DFT results

orthorhombic CdAuGe8 (space group Cmmm) by PET-OMat-S (machine-learned potential) -> atomic volume 22 Å³ per atom
orthorhombic Sn2Ag5Zr (space group Pmm2) by r2SCAN meta-GGA -> lattice parameter along the a axis 4.704 angstrom, cell parameter along the b axis 5.926 angstrom, lattice constant c 5.638 angstrom, density ρ 9.170 g/cm3, mean nearest-neighbour (NN) spacing 2.927 angstrom, d_min(Sn–first shell) 2.927 angstrom